DFT results

formula & symmetry & case & theory & remark & local Arrhenius slope −k_B ∂ln D/∂(1/T) at 300 °C for net-transport, non-tracer D of Cu along c [eV] & log10 of the mass-transport (non-tracer) diffusion coefficient of Cu along the c axis in cm²/s at 100 °C & log10 of the mass-transport (non-tracer) diffusion coefficient of Cu along the c axis in cm²/s at 300 °C & log10 of the mass-transport (non-tracer) diffusion coefficient of Cu along the c axis in cm²/s at 400 °C \\
\hline
tetragonal CuAl2 & I4/mcm & 0.2 at.% Al-rich & RPBE + transition-state theory with r2SCAN vibrations & the same calculation in r2SCAN missed its lab check on diffusion in compounds; a lower path may exist & 1.08 & -17.0 & -11.9 & -10.5 \\
CuAl & C2/m & 0.2 at.% excess Cu, cell with β = 125° & RPBE + transition-state theory with r2SCAN vibrations & the same calculation in r2SCAN missed its lab check on diffusion in compounds; leaves out a mechanism that could be faster; a lower path may exist & 1.63 & -22.4 & -14.7 & -12.6 \\